GGA-PBEsol gives ScSbO₄ (space group Cmmm) (-2% (010) biaxial strain) a volume of 12 Å³ per atom.

r²SCAN gives Pb₃S₂Se (space group Immm) a volume of 28 Å³ per atom.

r²SCAN gives K₃ScBr₆ (space group C2/m) a volume of 35 Å³ per atom.

HSE predicts that Rb₂Au₆SiGe (space group R3m) has a volume of 24 Å³ per atom.